Computed values

hexagonal lanthanum oxide, vacancy on the oxygen sublattice complexed with interstitial hydrogen, q = +1, O site (6 × La, 2.73 Å) | r²SCAN (remark: the H fills the vacancy) | mean Bader charge per atom for 6 La atoms lying 2.8 Å from the defect center: 2.06 e | mean Bader charge per atom for 6 O atoms lying 3.1 Å from the defect center: -1.37 e | mean Bader charge per atom for 3 O atoms lying 3.9 Å from the defect center: -1.44 e | mean Bader charge per atom for 6 O atoms lying 5.1 Å from the defect center: -1.36 e